First-principles data

clean Cu(100), tricarbonyl(trimethylenemethane)ruthenium adsorbed on a full inhibitor layer of butanethiol (bound by BuSH → C4H9S* + ½ H2; 5.9 per nm²), less one molecule per cell,, 1.01 nm² cell / rev-vdW-DF2//r²SCAN+rVV10 (remark: not checked against measurements; the reference layer relaxed to a lower form) / E_ads of the molecule (negative = bound) -0.32 eV
bare Ru(0001), reaction Ru(EtCp)2 → C14H17Ru* + H* (by C-H scission; Ru(EtCp)2 = bis(ethylcyclopentadienyl)ruthenium) at a full inhibitor layer of butyl(dimethylamino)dimethylsilane (bound by SiMe2(nBu)(NMe2) → SiC8H20N* + ½ H2; 1.9 per nm²), 1.57 nm² cell / rev-vdW-DF2//r²SCAN+rVV10 (remark: not checked against measurements; an unconfirmed saddle; the inhibitors move aside, over an unknown barrier) / apparent barrier (transition state vs. separated reactants) 0.56 eV / ΔE‡ (from the adsorbed state) 1.21 eV / change in transition-state energy on inhibition, inhibited minus uninhibited, most favourable site on each surface 2.39 eV
hydroxylated monoclinic HfO2(-111), with 2.3 terminal OH and 2.3 bridging OH per nm², reaction MoCl5 → MoCl4* + Cl*, 1.31 nm² cell / optB88-vdW//r²SCAN+rVV10 (remark: r2SCAN+rVV10 missed its lab check on barriers; a higher saddle may lie on the way; an unconfirmed saddle; includes a rearrangement of the surface; other bonds change too; the saddle covers only part of the step; the saddle may be that of another motion) / ΔE‡ (from the adsorbed state) 0.29 eV
non-crystalline Si₃N₄ with 4.3 surface NH₂ and 4.3 surface NH per square nanometer, reaction [C6H12BO2]* + Ru(tmm)(CO)3 → [C6H12BO2]Ru(tmm)(CO)2* + CO (Ru(tmm)(CO)3 = tricarbonyl(trimethylenemethane)ruthenium) at a full inhibitor layer of pinacolborane (bound by HBpin + H* → BC6H12O2* + H2; 1.7 per nm²), less one molecule per cell,, 1.16 nm² cell, gas at 10 Pa / transition-state theory on HSE06-D3(BJ)//r²SCAN+rVV10 (remark: not checked against measurements; its edge-sharing tetrahedra may be unusually reactive; one patch of a glass that a learned potential made; the slab has a lower form; with estimated vibrations) / log10 of the net turnover frequency in s⁻¹ at 150 °C, neglecting competing reactions -15.8 / log10 of the net turnover frequency in s⁻¹ at 250 °C, neglecting competing reactions -12.8 / log10 of the net turnover frequency in s⁻¹ at 350 °C, neglecting competing reactions -10.7
amorphous Al₂O₃ film surface with an areal OH density of 7.2/nm², reaction O-H* + InMe3 → O-InMe2* + CH4 (InMe3 = trimethylindium) at a full inhibitor layer of aniline (bound by aniline + OH* → C6H6N* + H2O; 4.5 per nm²), 1.11 nm² cell / r²SCAN+rVV10 (remark: not checked against measurements; one patch of a glass that a learned potential made; the slab has a lower form) / apparent barrier (transition state vs. separated reactants) 0.88 eV / ΔE‡ (from the adsorbed state) 1.40 eV / change in transition-state energy on inhibition, inhibited minus uninhibited, most favourable site on each surface 1.82 eV / reaction energy with the products still adsorbed, referenced to the separated reactants 0.13 eV / ΔE, separated reactants → separated products -1.55 eV
clean W(110), WOCl4 adsorbed on a full inhibitor layer of (dimethylamino)trimethylsilane (bound by SiMe3(NMe2) → SiC5H14N* + ½ H2; 2.0 per nm²), 1.48 nm² cell / transition-state theory on r²SCAN+rVV10 (remark: not checked against measurements; with estimated vibrations) / log10 A (s⁻¹), molecular desorption, 400 °C 17.7
wurtzite CoO(0001) with 5.7 bridging OH per nm² (a model of cobalt's native oxide), reaction O-[C3H9Si]* + Ru(EtCp)2 → O-Ru(EtCp)* + [C3H9Si]EtCp (Ru(EtCp)2 = bis(ethylcyclopentadienyl)ruthenium) at a full inhibitor layer of (dimethylamino)trimethylsilane (bound by SiMe3(NMe2) + H* → SiC3H9* + C2H7N; 2.8 per nm²), less one molecule per cell,, 1.40 nm² cell / rev-vdW-DF2//r²SCAN+rVV10 (remark: not checked against measurements; this method nearly closes the oxide's gap) / reaction energy with the products still adsorbed, referenced to the separated reactants 2.27 eV / ΔE, separated reactants → separated products 2.57 eV
clean TiN(100), reaction RuO4 → RuO3* + O* at a full inhibitor layer of 1-octanethiol (bound by OctSH → C8H17S* + ½ H2; 5.6 per nm²), less one molecule per cell,, 1.78 nm² cell, gas at 10 Pa / transition-state theory on r²SCAN+rVV10 (remark: not checked against measurements; from a constrained structure, not a true saddle; the reference layer relaxed to a lower form; with estimated vibrations) / activation energy for reaction out of the adsorbed state from the Arrhenius equation at 250 °C 1.00 eV / log10 of the attempt frequency for reaction from the adsorbed state in s⁻¹ at 250 °C 13.2 / base-10 logarithm of the unimolecular rate constant from the adsorbed state in s⁻¹ at 250 °C 3.5 / log10 of the reverse rate constant in s⁻¹ at 250 °C 8.3 / log10(forward TOF / s⁻¹) at 250 °C, without the back reaction 3.4
clean Co(0001), reaction [C4H9S]* + CoCp2 → C5H5* + [C4H9S]Co(C5H5) (CoCp2 = bis(cyclopentadienyl)cobalt) at a full inhibitor layer of butanethiol (bound by BuSH → C4H9S* + ½ H2; 6.1 per nm²), less one molecule per cell,, 1.47 nm² cell / optB88-vdW//r²SCAN+rVV10 (remark: not checked against measurements; a structure isn't fully relaxed; an inhibitor lifts off the surface, over an unknown barrier; from a constrained structure, not a true saddle; its electronic state is in doubt) / apparent barrier (transition state vs. separated reactants) 1.93 eV / ΔE‡ (from the adsorbed state) 2.61 eV
disordered RuO2 layer on Ru(0001), with 3.8 OH per nm² (a model of ruthenium's native oxide), MoO2Br2 adsorbed, 1.57 nm² cell / transition-state theory on r²SCAN+rVV10 (remark: not checked against measurements; includes a change of the surface's moments; one patch of a glass that a learned potential made; the adsorbed molecule has a nearly broken bond) / k_B T² d ln k_des/dT for molecular desorption at 250 °C 2.33 eV / log10 A (s⁻¹), molecular desorption, 250 °C 18.7 / log10 k_des (k_des in s⁻¹) for desorption of the intact molecule at 150 °C -9.1 / log10 k_des (k_des in s⁻¹) for desorption of the intact molecule at 250 °C -3.7 / log10 k_des (k_des in s⁻¹) for desorption of the intact molecule at 350 °C -0.1 / log10 k_des (k_des in s⁻¹) for desorption of the intact molecule at 450 °C 2.4
hydroxylated SiO₂(101) in the α-cristobalite phase with 4.9 single (Q³) silanol sites per nm², reaction Ru(PhEt)(Et-chd) → Ru(PhEt)* + Et-chd (with further changes of bonds; Ru(PhEt)(Et-chd) = (1-ethyl-1,4-cyclohexadiene)(ethylbenzene)ruthenium), 1.63 nm² cell / HSE06-D3(BJ)//r²SCAN+rVV10 (remark: not checked against measurements; other bonds change too) / reaction energy with the products still adsorbed, referenced to the separated reactants 0.33 eV / ΔE, separated reactants → separated products 0.67 eV / energy of desorption of the volatile product 0.34 eV
hydroxylated monoclinic ZrO2(-111), with 4.5 bridging OH per nm², carrying the product of O-H* + Ru(cymene)(chd) → O-Ru(cymene)(chd·H)*, reaction Ru(cymene)(chd·H)* + H2 → Ru(chd·H)(H2)* + cymene (with the co-reactant's H-H bond parted), 1.33 nm² cell / r²SCAN+rVV10 (remark: the saddle covers only part of the step) / Ru–H separation at the saddle point for the bond that forms 2.28 Å / Ru-C interatomic distance at the TS geometry (min. of 6 bonds broken in the reaction) 2.18 Å / longest ruthenium–carbon distance in the transition state among the 6 such bonds broken in the reaction 3.50 Å / lower bound on the imaginary frequency of the transition state 133 cm⁻¹
clean Rh(111), reaction MoO2Cl2 → MoOCl2* + O* at a full inhibitor layer of (dimethylamino)trimethylsilane (bound by SiMe3(NMe2) → SiC5H14N* + ½ H2; 2.0 per nm²), 0.99 nm² cell, gas at 10 Pa / transition-state theory on rev-vdW-DF2//r²SCAN+rVV10 (remark: not checked against measurements; its electronic state is in doubt; r2SCAN+rVV10's magnetism here may be an artefact; the inhibitors move aside, over an unknown barrier; with estimated vibrations) / base-10 logarithm of the unimolecular rate constant from the adsorbed state in s⁻¹ at 400 °C 3.0
amorphous WO3 with 4.1 OH per nm² (a model of tungsten's native oxide), carrying the product of O-H* + Ru(cymene)(chd) → O-Ru(chd)(cymene·H)*, H2 adsorbed, 1.46 nm² cell / transition-state theory on optB88-vdW//r²SCAN+rVV10 (remark: not checked against measurements; one patch of a glass that a learned potential made) / k_B T² d ln k_des/dT for molecular desorption at 250 °C 0.01 eV / log10 k_des (k_des in s⁻¹) for desorption of the intact molecule at 150 °C 11.9 / log10 k_des (k_des in s⁻¹) for desorption of the intact molecule at 250 °C 12.0 / log10 k_des (k_des in s⁻¹) for desorption of the intact molecule at 350 °C 12.0 / log10 k_des (k_des in s⁻¹) for desorption of the intact molecule at 450 °C 11.9
bare cubic-phase TaN(100) with a distortion, reaction Ru(C6H6)(chd) → C12H13Ru* + H* (by C-H scission, on the surface's metal atoms; Ru(C6H6)(chd) = (benzene)(1,3-cyclohexadiene)ruthenium), 1.54 nm² cell / r²SCAN+rVV10 (remark: a structure isn't fully relaxed; the ideal slab's distortion is peculiar to this cell) / transition-state Bader charge of the reacting C atom -0.41 e / transition-state Bader charge of the reacting H atom -0.10 e
bare Mo(110), reaction AlCl3 → AlCl2* + Cl* at a full inhibitor layer of (dimethylamino)trimethylsilane (bound by SiMe3(NMe2) → SiC5H14N* + ½ H2; 2.0 per nm²), 1.54 nm² cell / optB88-vdW//r²SCAN+rVV10 (remark: not checked against measurements; a higher saddle may lie on the way; the inhibitors move aside, over an unknown barrier) / apparent barrier (transition state vs. separated reactants) -2.16 eV / change in transition-state energy on inhibition, inhibited minus uninhibited, most favourable site on each surface 0.26 eV